Calculated properties

When PbAl2TiO6 (C2/c) is calculated with HSE, the computed energy gap is 4.90 eV.
When the neutral Cd vacancy (V(Cd)) (site 1 of 2) in CdZn2O3 (Pm) (24-site supercell) is calculated with mBEEF, the computed largest gap near EF is 0.900 eV and the computed electronic gap between occupied and empty levels is 0.000 eV.
We ran r²SCAN+D3(BJ) on the neutral Zn vacancy (V(Zn)) in ZnInGeN3 (P21) (36-atom supercell, referenced to the pure elements) (remark: doubtful: it includes the strain energy of another functional's geometry) and found that its formation energy is 5.10 eV.
When a (110)-oriented zinc blende boron phosphide surface (9.6 Å slab) is calculated with GGA-PBEsol, the ionisation energy is 5.57 eV.
When a Zn substitutional on Al (Zn(Al)) (site 2 of 4) in kyanite (Al2SiO5) (1 of 8 replaced) is calculated with MACE-MPA-0 (machine-learned potential), the energy of substitution is 5.45 eV.
When Ti4AlSnC2 (P-6m2) is calculated with AM05, the density of states within about 0.4 eV of the Fermi energy is 0.426 states/eV per atom.
We ran GGA-PBEsol on Ca2MgO3 (P-3m1) and found that its orientationally averaged effective hole mass (harmonic average) is 0.891 m₀, its GH is 80.78 GPa, its Young's modulus (Voigt–Reuss–Hill average) is 199.4 GPa, its C11 is 225.4 GPa and its C12 is 78.97 GPa.
When a Mn substitutional on Pt (Mn(Pt)) in FeSi-type PtAl (x_Mn = 3.12%) is calculated with AM05 (remark: doubtful), the net spin magnetization integrated over the cell is 3.837 Bohr magnetons.
When the neutral As vacancy (V(As)) (site 4 of 5) in InAl7PAs7 (Cm) (32-site supercell) is calculated with LDA (remark: doubtful), the net spin magnetization integrated over the cell is 0.133 Bohr magnetons and the highest spin magnetic moment among all atomic sites is 0.028 Bohr magnetons.
We ran HISS on Pb substituting for Mo (site 2 of 2) in Zn3Mo2O9 (P21/m) (1 in 4) (remark: doubtful) and found that its computed largest gap near EF is 1.923 eV.
We ran HSE on a (11-20)-oriented CsBiSTe surface (R3m) (13.0 Å slab) and found that its computed lowest direct band-gap energy E_dir is 2.341 eV.
We ran rSCAN on the neutral H interstitial (H(i)) in ScAl5N6 (P-4m2) (48-atom supercell, referenced to the pure elements) (remark: doubtful: it includes the strain energy of another functional's geometry) and found that its formation energy is 1.81 eV.
We ran r²SCAN+rVV10 on a neutral Se-on-Cu antisite (Se(Cu)) (site 2 of 3) in Cu6MnWSe8 (P-4m2) (32-site supercell) and found that its net spin magnetization integrated over the cell is 7 Bohr magnetons and its highest spin magnetic moment among all atomic sites is 3.852 Bohr magnetons.
When a P substitutional on As (P(As)) (next to 2 Al and 2 B) in AlBAs2 (P-4m2) (1 of 16 replaced) is calculated with RS-DDH, the computed largest gap near EF is 1.101 eV and the computed electronic gap between occupied and empty levels is 1.101 eV.
When a (010)-oriented TiNi2CuAl2 surface (Amm2) (8.5 Å slab) is calculated with r²SCAN+rVV10, the vacuum work function is 4.59 eV.
When Ti3Pt2NiSi3 (P3m1) is calculated with PET-OMat-S (machine-learned potential), the enthalpy of formation is -0.87 eV per atom.
When CePd2Al8 (C2/m) is calculated with PET-OMat-S (machine-learned potential), the GH is 47.84 GPa, the Young's modulus (Voigt–Reuss–Hill average) is 122.4 GPa, the ν_VRH is 0.279, the longitudinal acoustic velocity (polycrystalline average) is 5.699 km/s, the polycrystalline transverse sound velocity is 3.153 km/s and the θD^el is 400.2 K.
When a (10-10)-oriented ZrRhGa surface (P-62m) (6.2 Å slab) is calculated with HSE12s, the computed energy gap is 0.00 eV.
When a neutral In-on-Ni antisite (In(Ni)) in La2Pt3NiIn2 (P3m1) (32-atom supercell, referenced to the pure elements) is calculated with PET-OMat-S (machine-learned potential), the formation energy is 0.10 eV.
When a two-dimensional structure of NbWSnS6 is calculated with mBEEF, the vacuum work function is 6.09 eV.
When a (110)-oriented Sr5CaZn4 surface (P4/mmm) (10.9 Å slab) is calculated with HSE, the vacuum work function is 2.71 eV.
We ran GGA-PBEsol on a Ga substitutional on Sn (Ga(Sn)) in SnGe3 (I-42d) (1 of 8 replaced) and found that its density of states within about 0.4 eV of the Fermi energy is 0.135 states/eV per atom.
When the (010) surface of PdSe2 (Pa-3) (6.0 Å film) is calculated with HSE12 (remark: doubtful: it includes the strain energy of another functional's geometry), the γ_surf is -0.18 J m-2.
When a (100)-oriented PbBrI surface (Pnma) (8.7 Å slab) is calculated with rMS-RPBEl, the ionisation energy is 5.82 eV.
When Rb4SSe (P4/mmm) is calculated with GGA-PBEsol (remark: doubtful), the orientationally averaged effective hole mass (harmonic average) is 2.580 m₀.
We ran GGA-PBEsol on a (10-10)-oriented RuCoNi2 surface (R-3m) (5.9 Å slab) and found that its magnetic moment is 0.76 μ_B/atom.
When a (110)-oriented MnPd3Ga2 surface (P4/mmm) (8.9 Å slab) is calculated with HSE, the computed energy gap is 0.00 eV.
We ran HSE on a Cl substitutional on Se (Cl(Se)) in Sc2SeS (P63/mmc) (1 of 8 replaced) and found that its energy of substitution is 1.18 eV.
When a (101)-oriented IrRh4Al5 surface (P4/mmm) (11.7 Å slab) is calculated with r²SCAN+D3(BJ)+SOC, the vacuum work function is 3.85 eV.
When the (110) surface of Mg4ScZn5 (P4/mmm) (4.6 Å film) is calculated with HSE (remark: doubtful: it includes the strain energy of another functional's geometry), the γ_surf is 0.80 J m-2.
We ran MACE-MPA-0 (machine-learned potential) on a (010)-oriented LaYO4 surface (Cm) (7.9 Å slab) and found that its γ_surf is 1.02 J m-2.
We ran SevenNet-0 (machine-learned potential) on the neutral Ta vacancy (V(Ta)) in Ta2CrS6 (C2/m) (36-atom supercell, referenced to the pure elements) (remark: doubtful: it includes the strain energy of another functional's geometry) and found that its formation energy is 4.08 eV.